First-principles data

HSE06 gives N on O's site next to a vacancy of Al in θ-Al2O3 (C2/m) (charge -3, spin 1/2, on the Al site with 4 O at a mean 1.77 Å and the O site with 3 Al at a mean 1.83 Å, about Cs symmetry, nucleus: Al with 6 O at 1.80 to 2.08 Å, part of the defect, 6.52 Å from the atom with the most spin) a ²⁷Al quadrupolar coupling constant of -12.3 MHz, a η of 0.51 and a spin-up minus spin-down electron count in the atom's Voronoi cell of 0.000 electrons.